compound, system, theory, remark, formation energy with Fermi level at valence band top (charge 0) [eV]
monoclinic Ga₂O₃, "Ga-site Na, 4i lattice site bonded to 6 O, mean bond length 1.99 Å, formation energies referenced to the elements in their standard phases", HSE06, not checked against measurements, 6.03